| Formula | Space group | Case | Theory | Remark | net magnetization [Bohr magnetons per atom] |
|---|---|---|---|---|---|
| Zn2RuTi3 | - | film with its surfaces parallel to the (101) planes, thickness ≈ 9 Å, indexed as {310} in the underlying cubic cell, Zr substituted for the outermost Ti | DFT (r2SCAN) | - | 0.15 |
| FeRbO6I(11-20) | P312, #149 | t_film = 7.5 Å | r²SCAN+rVV10 | - | 0.37 |
| RuGdO4 | P2_1/c, #14 | - | DFT (PBEsol) | not the ground state | 1.16 |
| Ba2CuP2O8 | - | (001) film, about 13 Å thick | DFT (r2SCAN) | not the ground state | 0.08 |
| Mn2PbCl6(10-11) | P-31m, #162 | t_film = 12.4 Å | DFT-LDA | - | 1.11 |
| Sn2AuCo3(10-10) | P-3m1, #164 | t_film = 11.2 Å | hybrid DFT (HSE06) | - | 0.89 |
| PtCoFe(11-20) | P-6m2, #187 | t_film = 10.2 Å | AM05 | - | 1.69 |
| CrPd4 | I4/m | (001) surface, 3.9 Å film | r²SCAN+SOC | not the ground state | 0.71 |
| SnNiMn(1 1 0) | F-43m, #216 | t_film = 10.2 Å | optB86b-vdW | - | 1.28 |
| RhIrMnHf(1 1 0) | F-43m, #216 | t_film = 4.4 Å | DFT-LDA | - | 1.03 |
| EuTiO3Cl | - | (100) film, about 9 Å thick | DFT (PBEsol) | - | 1.00 |
| TaCrC2(1 1 0) | P4/mmm, #123 | t_film = 10.8 Å | hybrid DFT (HSE06) | - | 0.64 |